First-principles data

4H-silicon carbide (P63mc), pair made of a substitutional Cl impurity at the C site and a Si vacancy defect, 4H polytype, charge +2, spin 3/2, on the hexagonal site of Si and the quasi-cubic site of C, about Cs symmetry, nucleus: Si with 4 C at 1.85 to 1.89 Å, 1.85 Å from the atom with the most spin, mean of 2 alike / PBEsol on HSE06 geometries (remark: a state with opposed spins is lower; the ground state is unsure) / net spin within the atom's Voronoi cell: 0.015 electrons
c-silicon, pair made of substitutional Sb and interstitial Si, charge 0, spin 1/2, about Cs symmetry, nucleus: Si with 3 Si at 2.30 to 2.34 Å and 1 Sb at 2.45 Å, part of the defect, 2.45 Å from the atom with the most spin / hybrid DFT (HSE06) / net spin within the atom's Voronoi cell: 0.008 electrons / net s-electron spin within the atom's projector augmented-wave sphere: -0.001 electrons / site-projected net spin of p character (PAW sphere): -0.003 electrons / d-projected spin magnetization within the atom's PAW sphere: 0.003 electrons
m-hafnia, pair made of a substitutional Ti impurity at the Hf site and an interstitial H atom, charge 0, spin 1/2, about C1 symmetry, nucleus: Hf with 7 O at 2.06 to 2.25 Å, 3.32 Å from the atom with the most spin / hybrid DFT (HSE06) / net spin within the atom's Voronoi cell: 0.003 electrons / d-projected spin magnetization within the atom's PAW sphere: 0.002 electrons
alpha-quartz SiO2 (P3221), Ge on Si's site next to Ge on Si's site, charge -1, spin 1/2, about C1 symmetry, nucleus: Si with 4 O at 1.58 to 1.63 Å, 3.2 Å from the atom with the most spin / r²SCAN on HSE06 geometries (remark: this charge is never the stable one) / net spin within the atom's Voronoi cell: 0.004 electrons
diamond-cubic germanium (Fd-3m), single vacancy, at the measured lattice, charge -2, spin 1, about C3v symmetry, nucleus: Ge with 4 Ge at 2.45 to 2.51 Å, 2.51 Å from the atom with the most spin, mean of 6 alike / DD-PBE0 on HSE06 geometries (remark: the ground state is unsure; probably depends on the cell's size; sensitive to the k-mesh) / net spin within the atom's Voronoi cell: 0.052 electrons
β-silicon nitride, interstitial Ta atom, charge +1, spin 1, about S6 symmetry, nucleus: Si with 4 N at 1.71 to 1.77 Å, 2.82 Å from the atom with the most spin, mean of 6 alike / hybrid DFT (HSE06) / net spin within the atom's Voronoi cell: 0.017 electrons / site-projected net spin of p character (PAW sphere): 0.002 electrons / d-projected spin magnetization within the atom's PAW sphere: 0.004 electrons
sinoite (disilicon dinitride oxide), substitutional Fe impurity at the Si site, charge +1, spin 3/2, about C1 symmetry, nucleus: Si with 1 O at 1.61 Å and 3 N at 1.71 to 1.76 Å, 3.14 Å from the atom with the most spin / hybrid DFT (HSE06) (remark: the ground state is unsure) / net spin within the atom's Voronoi cell: 0.016 electrons / net s-electron spin within the atom's projector augmented-wave sphere: 0.003 electrons / site-projected net spin of p character (PAW sphere): 0.008 electrons / d-projected spin magnetization within the atom's PAW sphere: 0.002 electrons
cubic diamond (carbon), interstitial N atom, charge 0, spin 1/2, about C2v symmetry, nucleus: C with 4 C at 1.50 to 1.55 Å, 2.22 Å from the atom with the most spin, mean of 4 alike / r²SCAN on HSE06 geometries / net spin within the atom's Voronoi cell: 0.031 electrons
hafnon (hafnium silicate), Si vacancy defect, charge -3, spin 1/2, about Cs symmetry, nucleus: Hf with 8 O at 2.05 to 2.26 Å, 2.05 Å from the atom with the most spin / DD-PBE0 on HSE06 geometries (remark: this charge is never the stable one) / net spin within the atom's Voronoi cell: -0.004 electrons
rutile titanium dioxide, substitutional Cu impurity at the Ti site, charge -1, spin 1, about D2h symmetry, nucleus: Ti with 6 O at 1.92 to 2.00 Å, 3.54 Å from the atom with the most spin, mean of 4 alike / PBEsol on HSE06 geometries / net spin within the atom's Voronoi cell: 0.012 electrons
IGZO (InGaZnO4) (P2/m), pair made of a Zn antisite on the Ga site and a Zn antisite on the Ga site, Ga and Zn ordered in rows, charge +1, spin 3/2, about Cs symmetry, nucleus: O with 2 Ga at 1.91 to 2.15 Å and 2 Zn at 1.98 to 2.01 Å, 4.32 Å from the atom with the most spin, mean of 2 alike / r²SCAN on HSE06 geometries / net spin within the atom's Voronoi cell: 0.062 electrons
bixbyite In2O3 (Ia-3), N on O's site next to Si on In's site, charge +3, spin 1/2, on the In site with 6 O at a mean 2.19 Å, about C1 symmetry, nucleus: Si with 4 O at 1.73 to 1.82 Å and 1 N at 1.79 Å, part of the defect, 1.79 Å from the atom with the most spin / DD-PBE0 on HSE06 geometries / net spin within the atom's Voronoi cell: 0.000 electrons